Simulation summary

Experimentally, In2O3 (Ia-3) has an ionisation energy of 8.15 eV. With SCAN, we obtain for the (10-11) surface of corundum-type In<sub>2</sub>O<sub>3</sub> (space group R-3c) (9.2-Å-thick slab) an ionization potential (IP) of 6.95 eV.

Calculations on the (100) surface of Si<sub>3</sub>GeSn<sub>2</sub> (space group I-4m2) (film thickness: 4.1 Å, termination: H) with PW91 yield an ionization potential (IP) of 4.86 eV.

Calculations on the (11-20) surface of RbKCl<sub>2</sub> (space group R-3m) (4.5-Å-thick slab) with PBE+D3(BJ) yield an ionization potential (IP) of 5.96 eV.

With LDA, we obtain for the (11-20) surface of ilmenite-type MgSnO3 (space group R-3) (10.6 Å film) an ionization potential (IP) of 7.10 eV.

With HSE06, we obtain for the (11-20) surface of Li<sub>4</sub>SSe (space group R-3m) (8.3-Å-thick slab) an ionization potential (IP) of 5.92 eV.

Calculations on a nanosheet of LiOH with PBE+D3(BJ) yield an ionization potential (IP) of 5.11 eV.

Calculations on a sheet of SnSSe (space group P3m1) (4 layers) with LDA (remark: doubtful) yield an ionization potential (IP) of 6.32 eV.

With HSE06@PBE, we obtain for a sheet of WMo2S6 (space group Cm) (2 layers) (remark: doubtful) an ionization potential (IP) of 5.49 eV.

Calculations on the (10-10) surface of AgLiCl<sub>2</sub> (space group R-3m) (5.4-Å-thick slab) with PBEsol yield an ionization potential (IP) of 6.01 eV.

Calculations on the (010) surface of high-temperature LaBO<sub>3</sub> (7.7-Å-thick slab) with LDA yield an ionization potential (IP) of 6.44 eV.

With r²SCAN+rVV10, we obtain for a sheet of MoSSe (space group P-3m1) (1 layer) (remark: doubtful) an ionization potential (IP) of 5.48 eV.

As measured, the (110) surface of InP (F-43m) has an ionisation energy of 5.69 eV (zincblende, (110) face, 300 K, photoemission). Calculations on the (110) surface of zinc-blende InP (8.3-Å-thick slab) with PBEsol yield an ionization potential (IP) of 5.23 eV.